crystal, space group, case, theory, remark, result
bare Rh(111), -, "N atom (bonded to 2 H, and to 2 Rh of the surface) of intact adsorbed NH2, coverage 1.01 per nm²", PBEsol ΔSCF on r²SCAN+rVV10 geometries, not checked against measurements, shift in N 1s core ionisation energy (binding energy plus adsorbate-free surface work function) relative to nitrogen attached to 3 H in NH3 gas -2.03 eV
4H-SiC, P63mc, "F on C's site next to N on C's site, 4H polytype, charge -1, spin 1/2, on the hexagonal site of C and the quasi-cubic site of C, about C1 symmetry, nucleus: C with 4 Si at 1.87 to 1.93 Å, 4.71 Å from the atom with the most spin", DD-PBE0 on HSE06 geometries, -, carbon-13 contact hyperfine coupling 36.0 MHz; axial component b of the carbon-13 hyperfine tensor (A∥ = a + 2b) 3.62 MHz; site spin magnetisation (Voronoi-cell integration) 0.046 electrons
ordinary Ga–O bond in the vicinity of the interface of amorphous HfO2 on amorphous InGa3Zn2O8, -, "2.2 Å into the amorphous InGa3Zn2O8 from interface 1, total charge 0, reaction: Ga-O + NH3 → Ga-NH2 + H-O", HISS + transition-state theory with a kT/h prefactor, "one path at one site in one model; an end point may not be fully relaxed; more than one step, with one saddle converged; not checked against measurements", "common logarithm of the forward rate coefficient in s⁻¹, with zero-point correction, at 125 °C -2.1; common logarithm of the forward rate coefficient in s⁻¹, with zero-point correction, at 400 °C 4.3"
Mo, #229, under negative hydrostatic pressure, r2SCAN meta-GGA, past the first instability in r2SCAN, "σ_hyd (tensile, mean linear strain 6%) 32.8 GPa; σ_hyd (tensile, mean linear strain 8%) 38.3 GPa; σ_hyd (tensile, mean linear strain 10%) 42.0 GPa; σ_hyd (tensile, mean linear strain 12%) 44.2 GPa; σ_hyd (tensile, mean linear strain 14%) 45.2 GPa; σ_hyd (tensile, mean linear strain 16%) 45.4 GPa"
reaction of the H2F3⁻ anion with Si(GeH3)(OH)2–GeH3 (model compound for SiGe) that cleaves the Si–Ge linkage in water, -, "3 additional explicit water molecules, 1 M etchant, associative mechanism", ωB97M-V/C-PCM//B3LYP-D4, this method missed its lab check; ωB97M-V's barriers for Ge and SiGe are far above those from measured etch rates, Gibbs energy of activation at 25 °C taken as the largest increase from the reactants or any preceding minimum 47.8 kJ mol⁻¹; decadic logarithm of the Eyring–Polanyi rate per bond in s⁻¹ at 25 °C with etchant at 1 mol dm⁻³ 4.4
rutile-type TiO2 with 6 Zr substituted for Ti per 8 formula units, -, "one special quasirandom structure, stress-free, monoclinic Cm", r²SCAN+rVV10, not checked against measurements, relative contribution of O orbitals to the VB edge 0.99; normalized projection of the CBM onto Ti atoms 0.83; normalized projection of the CBM onto O atoms 0.09; normalized projection of the CBM onto Zr atoms 0.08
reduced-density amorphous InGaZnO4 (ρ = 5.53 g cm⁻³), -, "In atom (bonded to 6 O at 2.11 to 2.23 Å), defect-free, melt-quenched sample 3", r²SCAN with semicore states, "such values missed their lab check, which had only other elements; a learned potential made the glass", ¹¹⁵In quadrupole coupling C_Q (eQV_zz/h) 208 MHz
alpha-quartz SiO2, #154, "aluminum dopant on a silicon site paired with a nitrogen dopant on an oxygen site, charge 0, spin 1, about C1 symmetry, nucleus: O with 2 Si at 1.59 to 1.62 Å, 2.68 Å from the atom with the most spin", PBEsol on HSE06 geometries, -, isotropic hyperfine parameter a for ¹⁷O 0.31 MHz; uniaxial hyperfine constant b of the oxygen-17 nucleus (A∥ = a + 2b) -3.72 MHz; ¹⁷O quadrupolar coupling constant CQ -4.89 MHz; site spin magnetisation (Voronoi-cell integration) 0.050 electrons
"polar orthorhombic Hf0.5Zr0.5O2 whose cation sites are 12.5% Gd and 6.25% Ge, with 3.12% of the O sites vacant to compensate", -, "fully relaxed, single Hf13Zr13Gd4Ge2O62 SQS", r²SCAN+rVV10, -, effective coordination number of germanium 4.4; mean bond length around Ge 1.824 Å; effective coordination number of oxygen 3.1; mean bond length around O 2.104 Å
TiSi2, #70, "isolated [001] wire in vacuum, 0.79 nm in diameter,, a shortest and c longest, Ti10Si20 per period, 30 atoms in total, 300 K, current parallel to the wire", RPBE on rescaled r²SCAN geometries, "not checked against measurements; partly reconstructed from the ideal cut; gapped, so only thermal carriers conduct and the value is very unsure", Sharvin conductance 0.259 G₀; ballistic conductance per unit cross-sectional area 0.0399 ×10¹⁵ S/m²; bulk-normalized ballistic conductance per area 0.0755; (σ/τ)/(σ/τ)_bulk at equal constant τ 0.0128
thermal ALD of ruthenium on the (0001) surface of ruthenium by sequential exposure to (η5-C5H5)Ru(CO)2CH3 and CH3CH(CH3)OH, -, "doses: 10 Pa for 2 s then 100 Pa for 10 s, with 5 s purges", a mean-field microkinetic model on RPBE//rev-vdW-DF2 (worse than guessing on published processes), "this model missed its lab check; the model has no sink for the precursor's carbon, so any that stays limits growth; no growth of Ru, with solid C favoured; that may be false, as this functional puts deposition too far uphill; not yet steady", net Ru gain per ALD cycle at a substrate temperature of 100 °C 0.011 atoms/nm²
Lu-doped monoclinic Hf0.5Zr0.5O2 (P21/c) with Lu on 6.25% of cation sites and charge-compensating vacancies on 1.56% of O sites, -, "lattice-matched to the polar phase's (111) plane under 0% biaxial strain, own minimum-energy orientation, cation disorder from a single Hf15Zr15Lu2O63 SQS", r²SCAN+rVV10, not checked against measurements; the monoclinic phase is strongly distorted, pseudocubic short-axis length 5.086 Å; intermediate pseudocubic lattice constant 5.189 Å; pseudocubic long-axis length 5.384 Å
"OH-covered m-HfO2(-111) with 2.3 nm⁻² on-top and 2.3 nm⁻² bridge-bonded OH, after one-for-one Br-for-OH exchange of 1.5 OH nm⁻²", -, 1.31 nm² supercell, HSE06//r²SCAN+rVV10, -, valence band maximum of the slab's upper half relative to vacuum -7.35 eV; local LUMO energy in the slab's upper half (vacuum level as zero) -1.86 eV
SnCu3, #194, "orientation-averaged, single crystal, diffuse surface scattering (p = 0)", PBEsol + a Boltzmann size-effect model, not checked against measurements; its bulk resistivity comes from a calculation that missed its lab check, resistivity of a 5 nm wide square wire at 295 K 26.0 μΩ-cm; resistivity of a 10 nm wide square wire at 295 K 16.4 μΩ-cm; resistivity of a 20 nm wide square wire at 295 K 11.5 μΩ-cm; resistivity of a 50 nm wide square wire at 295 K 8.63 μΩ-cm
wurtzite Zn0.67Mg0.33O(0001) capacitor with short-circuited Al(111) electrodes, -, "8 cation planes thick, ordered alloy with zigzag chains of the rarer cation, fcc Al strained to fit the film, single domain", r²SCAN+rVV10, "not checked against measurements; an electrode reconstructed; an interface reacted; carriers spilled into the film in r2SCAN+rVV10, so barriers and fields reflect a pinned band edge, not the interface", "polarisation perpendicular to the film for its central atomic structure at E = 0, relative to the h-BN-like layered phase 82.9 μC/cm²; D-field in the middle of the film 82.8 μC/cm²"
"Si(111), with one H on each top Si atom", -, "etch step (*Si)SiBr3 + Br(g) → *Si• + SiBr4(g) (Br• breaking the last Si-Si back bond), 1.15 nm² cell", HSE06-D3(BJ)//r²SCAN+rVV10, this method missed its lab check on barriers; a barrierless path may exist; its electronic state is in doubt; semilocal DFT tends to lower or remove radicals' barriers, Ea from the adsorbed state 0.61 eV; reverse barrier height referenced to the adsorbed products 1.48 eV; overall barrier including desorption (largest rise from any state to a later one) 0.61 eV
beta-Pd3Mg, #221, "J ∥ [001] on (110), single crystal, Fuchs-Sondheimer-type diffuse surfaces with p = 0", r²SCAN + a Boltzmann size-effect model, not checked against measurements; its bulk resistivity comes from a calculation that missed its lab check, resistivity of a 5 nm wide square wire at 295 K 27.0 μΩ-cm; resistivity of a 10 nm wide square wire at 295 K 18.2 μΩ-cm; resistivity of a 20 nm wide square wire at 295 K 13.3 μΩ-cm
CeMg2Si2-type Pd2BaAs2, -, relaxed using the r2SCAN functional, HSE06 hybrid DFT, -, Fermi velocity averaged over the Fermi surface 9.87 ×10⁵ m/s
seventh intermediate in the aqueous cleavage of the Si-N bond of Si(NH2)2F-NHSiH3 (a cluster model of silicon nitride) by water (helped by H2SO4), -, "3 further explicit waters, etchant at 1 mol/L, its parts already together, associative path; at this point: adduct", ωB97M-V/SMD//B3LYP-D4, -, Si-N WBO (bond to leaving group) 0.48; IAO partial charge of the central Si 1.82 e; q_IAO(leaving N) -0.95 e
a-Si3N4 slab terminated by NH2 (4.3 nm⁻²) and NH (4.3 nm⁻²), -, "reaction N-H* + HfCpCl3 → N-Hf(C5H5)Cl2* + HCl (HfCpCl3 = trichloro(cyclopentadienyl)hafnium) at a full inhibitor layer of acetylacetone (enol) (bound by Hacac + NH2* → C5H7O2* + NH3; 3.4 per nm²), 1.16 nm² periodic slab, gas held at 10 Pa", transition-state theory on r²SCAN+rVV10, "not checked against measurements; from a constrained structure, not a true saddle; its edge-sharing tetrahedra may be unusually reactive; one patch of a glass that a learned potential made; the slab has a lower form; with estimated vibrations", log10 of the attempt frequency for reaction from the adsorbed state in s⁻¹ at 250 °C 13.1; log10(k/s⁻¹) from the adsorbed state at 250 °C -45.8
gaseous TaCl4(OCH2CF3)⁻, -, "doublet, anion of: tetrachloro(2,2,2-trifluoroethoxo)tantalum", ωB97X-D3(BJ), -, zero point energy (ZPE) 1.423 eV
layer of atomic O on the Ru/Si-terminated CsCl-type RuSi(110) surface, -, O coverage of 5.5 atoms/nm², r²SCAN+rVV10 on rescaled rev-vdW-DF2 geometries, "the same calculation in rev-vdW-DF2 missed its lab check on pure metals; the layer reconstructs the surface, and other reconstructions may be lower", "mean adsorption energy per O atom (O taken from gaseous H2O minus H2, negative if exothermic) -0.38 eV"
CdF2(111) surface, -, "reaction Cd* + F* + HCl(g) → CdCl* + HF(g) at a top Cd atom (originally bonded to 7 F), 1.50 nm² supercell", RPBE//r²SCAN+rVV10, not checked against measurements, ligand uptake energy (negative = exothermic) -0.52 eV
2H-MoSe2, -, zinc dopant on a molybdenum site, HSE06 hybrid DFT, -, "shortest Zn–Se bond length, q = 0 2.57 Å; off-centre displacement of the Zn atom at charge 0 0.21 Å; shortest Zn–Se bond length, q = -1 2.56 Å; off-centre displacement of the Zn atom at charge -1 0.09 Å; shortest Zn–Se bond length, q = -2 2.56 Å; off-centre displacement of the Zn atom at charge -2 0.08 Å"
"hydroxylated bixbyite Y2O3(111), with 3.1 bridging OH per nm², after replacing 2.1 OH per nm² by Cl", -, 1.94 nm² cell, RPBE//r²SCAN+rVV10, -, "change in vacuum level on surface modification, aligned to the potential in the slab interior 1.25 eV"
"Cu(110) slab, initially bare, with Br surface coverage of 1.4 atoms per square nanometre", -, "removal of one surface atom as Cu(g), 0.72 nm² supercell", r²SCAN+rVV10, not checked against measurements; an upper bound, "lowest removal energy found among the sites, with any ligands supplied by the surface 4.43 eV"
peroxide state of self-trapped holes (charge +2) in amorphous In-Ga oxide with cation ratio In:Ga = 1:2, -, "within a few Å of a VBM O site, initial bonds: O–Ga 1.84 Å, O–Ga 1.88 Å, O–Ga 1.96 Å", DD-PBE0, "a learned potential made the glass; not checked against measurements, and a related check on crystals missed; one site in one model", Ec − ε(2+/0) 2.42 eV; ε(2+/0) − Ev 1.66 eV
Eu-doped monoclinic Hf0.5Zr0.5O2 (P21/c) with Eu on 6.25% of cation sites and charge-compensating vacancies on 1.56% of O sites, -, "fully relaxed, single Hf15Zr15Eu2O63 SQS", DFT-LDA, not checked against measurements, average high-frequency dielectric constant ε∞ 5.07
rutile GeO2, P42/mnm, "vacancy of Ge, charge 0, spin 1, about Cs symmetry, nucleus: O with 2 Ge at 1.73 to 1.77 Å, 2.49 Å from the atom with the most spin", r²SCAN on HSE06 geometries, "a lower, rearranged state exists; the state is in doubt; the ground state is unsure; in a test radical the isotropic part was over 25% off the all-electron value", isotropic hyperfine parameter a for ¹⁷O 0.39 MHz; uniaxial hyperfine constant b of the oxygen-17 nucleus (A∥ = a + 2b) -2.38 MHz
displacement of 2 H2O from [Zn(H2O)6]²⁺(aq) by NO2⁻(aq) to form [Zn(NO2)(H2O)4]⁺(aq), -, "ligand, in any protonation state: nitrite", ωB97M-V/C-PCM//B3LYP-D4 with no outer waters, the same calculation in ωB97M-V/SMD missed its lab check, common logarithm of the equilibrium binding constant at 25 °C 6.3
non-crystalline In-Ga oxide of metal composition In:Ga = 1:5, -, "O atom (neighbours Ga at 1.84 Å (which has 4 O), Ga at 1.92 Å (6 O), In at 2.14 Å (6 O); 2.31 Å from the defect) at interstitial H (charge 0; as H on metal; nearest metals Ga at 2.2 Å, In at 2.8 Å, Ga at 2.8 Å, Ga at 3.0 Å and Ga at 3.1 Å)", LAK on r²SCAN geometries, a learned potential made the glass; the structure isn't a minimum in HSE06; this form is never the stable one in HSE06, s-channel spin population in the atom's projector augmented-wave sphere 0.004 electrons; atomic p spin population (PAW sphere) 0.053 electrons
gaseous WCl5(NCMe)⁻, -, "triplet, anion of: (acetonitrile)pentachlorotungsten", ωB97M-V//ωB97X-D3(BJ), "the singlet is spin-contaminated, so the true gap is probably about twice this", ΔE(triplet → singlet) excluding zero-point energy 0.31 eV